Simulation summary

r2SCAN+rVV10 predicts that cesium strontium bromide (Cs6SrBr8) [#148] has a shear modulus of elasticity of 4.8 GPa, an elastic modulus of 13.1 GPa, a Poisson ratio of 0.36, a theoretical density of 3.91 g cm⁻³, a K of 15.1 GPa and an A^U of 4.6.
r2SCAN gives BiAlTeO6 [P-31c] a shear modulus of elasticity of 77.6 GPa, an elastic modulus of 200 GPa, a Poisson ratio of 0.29, a theoretical density of 6.81 g cm⁻³, a K of 152 GPa and an A^U of 0.66.
r2SCAN+U predicts that O12P3TiVZn [#9] has a shear modulus of elasticity of 52.2 GPa, an elastic modulus of 140 GPa, a Poisson ratio of 0.34, a theoretical density of 3.43 g cm⁻³, a K of 145 GPa and an A^U of 0.42.
r2SCAN gives intermetallic CaIrSn2 [#63] a shear modulus of elasticity of 43.4 GPa, an elastic modulus of 111 GPa, a Poisson ratio of 0.28, a theoretical density of 8.77 g cm⁻³, a K of 83.3 GPa and an A^U of 0.99.
r2SCAN+U predicts that iron aluminum oxide (Fe3Al5O12) [#12] has a shear modulus of elasticity of 81.5 GPa, an elastic modulus of 215 GPa, a Poisson ratio of 0.32, a theoretical density of 4.15 g cm⁻³, a K of 195 GPa and an A^U of 1.0.
r2SCAN+rVV10 predicts that barium zirconium selenide (Ba3Zr2Se7) [#139] has a shear modulus of elasticity of 27.1 GPa, an elastic modulus of 70.2 GPa, a Poisson ratio of 0.29, a theoretical density of 5.27 g cm⁻³, a K of 56.6 GPa and an A^U of 0.63.
r2SCAN+rVV10 predicts that sodium samarium telluride (NaSmTe2) [#166] has a shear modulus of elasticity of 21.0 GPa, an elastic modulus of 52.1 GPa, a Poisson ratio of 0.24, a theoretical density of 5.54 g cm⁻³, a K of 32.7 GPa and an A^U of 0.55.
r2SCAN gives tungsten chromium boride (WCrB) [#62] a shear modulus of elasticity of 195 GPa, an elastic modulus of 490 GPa, a Poisson ratio of 0.26, a theoretical density of 12.8 g cm⁻³, a K of 336 GPa and an A^U of 0.21.
r2SCAN predicts that barium indium oxide (BaIn2O4) [#227] has a shear modulus of elasticity of 24.5 GPa, an elastic modulus of 69.0 GPa, a Poisson ratio of 0.41, a theoretical density of 6.36 g cm⁻³, a K of 121 GPa and an A^U of 3.1.
r2SCAN gives intermetallic CoPd4Al5 [#123] a shear modulus of elasticity of 71.2 GPa, an elastic modulus of 188 GPa, a Poisson ratio of 0.32, a theoretical density of 7.52 g cm⁻³, a K of 172 GPa and an A^U of 0.87.
r2SCAN predicts that BC2Nb4 [#63] has a shear modulus of elasticity of 140 GPa, an elastic modulus of 357 GPa, a Poisson ratio of 0.27, a theoretical density of 7.64 g cm⁻³, a K of 261 GPa and an A^U of 0.15.
r2SCAN gives Ag5As [Cmmm] a shear modulus of elasticity of 24.9 GPa, an elastic modulus of 69.0 GPa, a Poisson ratio of 0.38, a theoretical density of 9.69 g cm⁻³, a K of 99.5 GPa and an A^U of 0.71.